surface step RhF₆* + Zn* → RhF₅* + ZnF* on the (111) face of rhodium / harmonic transition-state theory on r2SCAN+rVV10//rev-vdW-DF2 (remark: the same calculation in rev-vdW-DF2 missed its lab check on barriers; the energy of spin polarization is rev-vdW-DF2's; the path may rise further; only an estimate, as no saddle converged; the slab's lower magnetic state isn't used) / log10 of the reverse rate coefficient in s⁻¹ per surface site at 300 °C, for unit coverages of the reacting species -6.7
clean Cu(111) surface, reaction Hf(NMe2)4 → Hf(NMe2)3* + NMe2* (Hf(NMe2)4 = tetrakis(dimethylamido)hafnium) at a full inhibitor layer of 1-octanethiol (bound by OctSH → C8H17S* + ½ H2; 6.1 per nm²), 1.48 nm² periodic slab, gas held at 10 Pa / transition-state theory on optB88-vdW//r2SCAN+rVV10 (remark: not checked against measurements; a structure isn't fully relaxed; a surface atom is drawn up, over an unknown barrier; from a constrained structure, not a true saddle; its electronic state is in doubt; with estimated vibrations) / Arrhenius activation energy of the reaction from the adsorbed state at 250 °C 3.62 eV / log10(k/s⁻¹) from the adsorbed state at 250 °C -24.9 / log10 of the reactive sticking coefficient at 250 °C -38.2
isolated neutral Te–Te atom pair, lowest state found, E(AB) − E(A) − E(B) / scalar-relativistic LDA (remark: not checked against measurements) / interaction energy ΔE_int at 0.8 Å 768.4 eV / interaction energy ΔE_int at 0.9 Å 488.2 eV / interaction energy ΔE_int at 1 Å 310.7 eV / interaction energy ΔE_int at 1.1 Å 200.9 eV / interaction energy ΔE_int at 1.2 Å 132.5 eV / interaction energy ΔE_int at 1.3 Å 88.67 eV
the gas-phase dissociative electron attachment e⁻ + CoClBr2 → CoClBr + Br⁻ / PBE0-D3(BJ)//ωB97X-D3(BJ) (remark: not checked against measurements) / thermochemical threshold E_th(0 K) -1.81 eV
gas-phase dissociative ionization e⁻ + HfCl3(StBu) → HfCl3 + StBu⁺ (rearranged) + 2 e⁻ / r2SCAN-D4//ωB97X-D3(BJ) (remark: not checked against measurements) / thermochemical threshold E_th(0 K) 10.14 eV
a-Si₃N₄ with an areal density of 4.3 per nm² for NH₂ and 4.3 per nm² for NH, bis(ethylcyclopentadienyl)ruthenium adsorbed on a full inhibitor layer of butyltrihydroxysilane (bound by Si(nBu)(OH)3 + NH2* → SiC4H11O3* + NH3; 3.4 per nm²), less one molecule per cell,, 1.16 nm² of surface per supercell / transition-state theory on rev-vdW-DF2//r2SCAN+rVV10 (remark: not checked against measurements; one patch of a glass that a learned potential made; the reference layer relaxed to a lower form; the slab has a lower form; with estimated vibrations) / activation energy for molecular desorption from the Arrhenius equation at 250 °C 1.08 eV / log10 of the rate constant for non-dissociative desorption in s⁻¹ at 150 °C 5.3 / log10 of the rate constant for non-dissociative desorption in s⁻¹ at 250 °C 7.8 / log10 of the rate constant for non-dissociative desorption in s⁻¹ at 350 °C 9.5
monoclinic zirconium dioxide, O-site C (C_O), charge +2, spin 1, on the O site with 3 Zr at a mean 2.09 Å, about C1 symmetry, nucleus: Zr with 6 O at 2.03 to 2.32 Å and 1 C at 2.44 Å, 2.44 Å from the atom with the most spin / r2SCAN on HSE06 geometries (remark: this charge is never the stable one; the ground state is unsure; the isotropic part is numerically unsure by about 3 MHz; the isotropic part lacks core polarization; in a test radical the isotropic part was over 25% off the all-electron value) / ⁹¹Zr Fermi contact term A_iso -22.7 MHz
rhombohedral LAO [R3̄c], H interstitial (Hᵢ), minimum-energy configuration at every charge state / HSE06 hybrid DFT (remark: rough, as the host's stress is far from linear; it may have changed its form; not checked against measurements) / ΔE_form (-1% strain, uniaxial stress ∥ [100], q = +1, E_F at VBM, most stable orientation) 28 meV